First-principles data

When RbLiBr2 (Cmcm) is calculated with r2SCAN+rVV10, the net moment is 0.0 μB per atom. When the SiTeS (201̄) surface (C2/m) is calculated with r2SCAN (remark: perhaps lowered by a distortion), the surface energy is 0.0 J/m². When LaNi₂GeH (Cmcm) is calculated with r2SCAN+DMFT at 600 K with a fixed double counting, paramagnetic, the paramagnet's gap by DMFT is 0.0 eV, the mass enhancement by DMFT is 1.22, the electronic heat capacity coefficient γ by DMFT, per formula unit is 5.5 mJ/(mol K²), the largest instantaneous local moment along one axis by DMFT is 0.99 μB and the paramagnet's largest lasting local moment along one axis by DMFT is 0.06 μB. When NaPt6Ge4 (P-6m2) (wavelength: 633, thickness: 10) is calculated with r2SCAN, the yellowness b* is -1, the chroma C* is 6, the share of sunlight that a flat surface absorbs is 44 %, the transmittance of daylight through a film 10 nm thick is 29 %, the width of the hyperbolic range of photon energy is 0.00 eV and the contrast of the reflectance between polarisations at 633 nm is 8 points.